Crystal; Space group; Case; Theory; Remark; Result
NbSi2; P6422; (10-12) surface, outer planes as cut: NbSi/Nb/NbSi/Si at depths of 0.0/0.5/0.9/1.3 Å; rev-vdW-DF2; not checked against measurements; "surface energy (at mid-range chemical potentials) 2.96 J/m2; surface energy (Si-poor limit) 2.85 J/m2; surface energy (Si-rich limit) 3.08 J/m2"
gaseous NCO⁺; -; triplet, cation of: the neutral radical of the isocyanato ligand; ωB97X-D3(BJ); -; "C-N distance 1.336 Å; C-O distance 1.124 Å; N-C-O angle 180 degrees"
fluorinated β-Ga2O3(010), θ(F) = 11.6 nm⁻²; -; "ligand transfer F* + SiCl4 → Cl* + SiFCl3, which hands Cl to a top Ga atom (originally bonded to 3 F and 2 O; already with 1 Cl in place of as many F), 1.37 nm² slab cell"; r2SCAN+rVV10; "this method missed its lab check on barriers; a lower path may exist; the surface is metastable, as it has a lower form"; "activation barrier (from the adsorbed state) 1.39 eV; transition-state energy (relative to the separated reactants) 0.70 eV; reverse barrier (from the adsorbed products) 1.89 eV; overall barrier (largest rise from any state to a later one, desorption included) 1.39 eV"
Se adatom on free-standing monolayer 2H-WS2; -; -; HSE06 hybrid DFT; such sites, shapes and spins missed their lab check; "height of the Se atom above the sheet's outer atomic plane (charge 0) 2.06 Å; Bader charge of the Se atom (charge 0) -0.08 e; net spin moment (charge -1) 1 μB; distance from the Se atom to its nearest neighbour, S (charge -1) 2.17 Å; height of the Se atom above the sheet's outer atomic plane (charge -1) 2.22 Å; Bader charge of the Se atom (charge -1) -0.29 e"
the reaction SiCl2F* → SiCl2* + F* on Si-terminated tetragonal WSi2(112); -; -; harmonic transition-state theory on r2SCAN+rVV10//rev-vdW-DF2; the same calculation in rev-vdW-DF2 missed its lab check on barriers; "log10 of the forward rate constant in s⁻¹ (200 °C) 2.3; log10 of the forward rate constant in s⁻¹ (300 °C) 4.0; log10 of the forward rate constant in s⁻¹ (400 °C) 5.3; log10 of the backward rate constant in s⁻¹ (300 °C, per site at unit coverages) 1.1"
gas-phase reaction MoHF5 → MoF5 + H; -; -; ωB97M-V//PBE0-D3(BJ); not checked against measurements; "bond dissociation enthalpy at 298 K 111.8 kJ/mol; Gibbs energy of reaction at 298 K and 1 bar 74 kJ/mol; Gibbs energy of reaction at 500 K and 1 bar 49 kJ/mol; Gibbs energy of reaction at 700 K and 1 bar 23 kJ/mol"
gaseous MoCl2(OMe)⁻; -; quintet, anion of: dichloro(methoxo)molybdenum; ωB97M-V//ωB97X-D3(BJ); -; electronic energy of the triplet relative to the quintet 0.47 eV
elementary step BHN(CH3)2* + * → N(CH3)2* + BH* on W(110); -; -; r2SCAN+rVV10//rev-vdW-DF2; the same calculation in rev-vdW-DF2 missed its lab check; activation barrier from the adsorbed reactant 1.30 eV